Simulation summary

When the strontium calcium vanadium fluoride SrCa$_{2}$VF$_{8}$ (space group P2/m, #10) is calculated with r2SCAN+U, the stiffness coefficient c$_{46}$ is 2.4 GPa.
When the potassium yttrium indium chloride K$_{2}$YInCl$_{6}$ (space group R3, #146) is calculated with r2SCAN+rVV10, the stiffness coefficient c$_{15}$ is -1.1 GPa.
We ran r2SCAN on CeRu4Sn6 (space group I-42m, no. 121) and found that its stiffness coefficient c$_{11}$ is 225 GPa, its stiffness coefficient c$_{12}$ is 68.0 GPa, its stiffness coefficient c$_{13}$ is 79.5 GPa, its stiffness coefficient c$_{33}$ is 236 GPa, its stiffness coefficient c$_{44}$ is 67.0 GPa and its stiffness coefficient c$_{66}$ is 52.4 GPa.
We ran r2SCAN+rVV10 on C$_{28}$H$_{28}$Cl$_{2}$Sn$_{2}$ (space group P$\bar{1}$, #2) and found that its stiffness coefficient c$_{24}$ is 3.3 GPa, its stiffness coefficient c$_{25}$ is -0.9 GPa, its stiffness coefficient c$_{26}$ is 1.5 GPa, its stiffness coefficient c$_{34}$ is -2.2 GPa, its stiffness coefficient c$_{35}$ is 1.1 GPa and its stiffness coefficient c$_{36}$ is -1.0 GPa.
We ran r2SCAN+rVV10 on Ba$_{3}$AsP$_{2}$ (space group P$\bar{6}$2m, #189) and found that its stiffness coefficient c$_{11}$ is 61.8 GPa, its stiffness coefficient c$_{12}$ is 32.1 GPa, its stiffness coefficient c$_{13}$ is 27.5 GPa, its stiffness coefficient c$_{33}$ is 60.9 GPa and its stiffness coefficient c$_{44}$ is 21.3 GPa.
When the calcium zinc nitride Ca$_{3}$ZnN (space group Pm$\bar{3}$m, #221) is calculated with r2SCAN, the stiffness coefficient c$_{11}$ is 107 GPa, the stiffness coefficient c$_{12}$ is 23.6 GPa and the stiffness coefficient c$_{44}$ is 43.4 GPa.
We ran r2SCAN on the barium niobium oxide BaNb$_{5}$O$_{8}$ (space group P4/m, #83) and found that its stiffness coefficient c$_{16}$ is -2.7 GPa.
When Mn4Se2S3 (space group C2/m) is calculated with r2SCAN, the stiffness coefficient c$_{44}$ is 33.0 GPa, the stiffness coefficient c$_{55}$ is 26.4 GPa, the stiffness coefficient c$_{66}$ is 35.0 GPa, the stiffness coefficient c$_{15}$ is 3.0 GPa, the stiffness coefficient c$_{25}$ is 2.7 GPa and the stiffness coefficient c$_{35}$ is 2.4 GPa.
We ran r2SCAN on the yttrium rhodium germanide Y$_{4}$Rh$_{9}$Ge$_{5}$ (space group R$\bar{3}$m, #166) and found that its stiffness coefficient c$_{11}$ is 277 GPa, its stiffness coefficient c$_{12}$ is 89.7 GPa, its stiffness coefficient c$_{13}$ is 113 GPa, its stiffness coefficient c$_{33}$ is 313 GPa, its stiffness coefficient c$_{44}$ is 63.9 GPa and its stiffness coefficient c$_{14}$ is 7.5 GPa.
When FLaO4Ru (space group C2/m, no. 12) is calculated with r2SCAN, the stiffness coefficient c$_{44}$ is 4.6 GPa, the stiffness coefficient c$_{55}$ is 24.3 GPa, the stiffness coefficient c$_{66}$ is 3.4 GPa, the stiffness coefficient c$_{15}$ is 11.3 GPa, the stiffness coefficient c$_{25}$ is -3.9 GPa and the stiffness coefficient c$_{35}$ is 5.1 GPa.
When Cu3Se4 (space group C2/m) is calculated with r2SCAN, the stiffness coefficient c$_{44}$ is 7.3 GPa, the stiffness coefficient c$_{55}$ is 9.3 GPa, the stiffness coefficient c$_{66}$ is 32.5 GPa, the stiffness coefficient c$_{15}$ is 5.4 GPa, the stiffness coefficient c$_{25}$ is 3.4 GPa and the stiffness coefficient c$_{35}$ is 2.4 GPa.
We ran r2SCAN on the barium nickel antimonide BaNi$_{2}$Sb$_{2}$ (space group C2/m, #12) and found that its stiffness coefficient c$_{44}$ is 37.3 GPa, its stiffness coefficient c$_{55}$ is 30.9 GPa, its stiffness coefficient c$_{66}$ is 20.2 GPa, its stiffness coefficient c$_{15}$ is -13.6 GPa, its stiffness coefficient c$_{25}$ is 5.6 GPa and its stiffness coefficient c$_{35}$ is -2.6 GPa.
When Co2Sn3 (space group C2/c) is calculated with r2SCAN, the stiffness coefficient c$_{44}$ is 68.1 GPa, the stiffness coefficient c$_{55}$ is 85.3 GPa, the stiffness coefficient c$_{66}$ is 38.1 GPa, the stiffness coefficient c$_{15}$ is 12.9 GPa, the stiffness coefficient c$_{25}$ is -4.8 GPa and the stiffness coefficient c$_{35}$ is 8.9 GPa.
When Ti$_{2}$PS$_{10}$ (space group P2$_{1}$2$_{1}$2, #18) is calculated with r2SCAN+rVV10, the stiffness coefficient c$_{11}$ is 86.5 GPa, the stiffness coefficient c$_{12}$ is 7.6 GPa, the stiffness coefficient c$_{13}$ is 11.4 GPa, the stiffness coefficient c$_{22}$ is 23.8 GPa, the stiffness coefficient c$_{23}$ is 3.9 GPa and the stiffness coefficient c$_{33}$ is 22.8 GPa.
We ran r2SCAN on the chromium iron boride CrFeB (space group Fmmm, #69) and found that its stiffness coefficient c$_{11}$ is 361 GPa, its stiffness coefficient c$_{12}$ is 120 GPa, its stiffness coefficient c$_{13}$ is 170 GPa, its stiffness coefficient c$_{22}$ is 443 GPa, its stiffness coefficient c$_{23}$ is 101 GPa and its stiffness coefficient c$_{33}$ is 456 GPa.
When intermetallic La$_{2}$RuCu$_{3}$ (space group Cm, #8) is calculated with r2SCAN, the stiffness coefficient c$_{44}$ is 21.9 GPa, the stiffness coefficient c$_{55}$ is 14.3 GPa, the stiffness coefficient c$_{66}$ is 14.9 GPa, the stiffness coefficient c$_{15}$ is 17.0 GPa, the stiffness coefficient c$_{25}$ is 12.5 GPa and the stiffness coefficient c$_{35}$ is 2.2 GPa.